Simulation summary

HSE06 on r²SCAN geometries run on reduced-density amorphous InGaZnO₄ (ρ = 5.53 g cm⁻³), H atom (of a hydroxyl; nearest O at 0.996 and 1.70 Å; its O has Ga at 1.91 Å (which has 4 O), Zn at 2.01 Å (4 O), In at 2.41 Å (6 O)) at interstitial H (charge +1; as a hydroxyl; nearest metals Zn at 2.4 Å, Ga at 2.5 Å, Ga at 2.5 Å, In at 2.6 Å and In at 3.0 Å) (remark: such values missed their lab check, which had only other elements; a learned potential made the glass) finished: ²H quadrupole coupling constant C_Q = 0.199 MHz, quadrupolar asymmetry = 0.13